First-principles data

## V6SnSb (Pm-3), biaxially strained by +2% in the (110) plane
PET-OMat-S (machine-learned potential) results
cell volume per atom: 15 Å3/atom

## CaMn2Pb2 (I4/mmm), spins alternating (110) planes
DFT (PBE) results
cell volume per atom: 25 Å3/atom

## Ti3VO8 (P-4m2), -1.6% strain applied along the [001] axis
DFT (PBE) results
cell volume per atom: 11 Å3/atom

## Ru2WVO8 (Cmmm)
r2SCAN+rVV10 results
cell volume per atom: 10 Å3/atom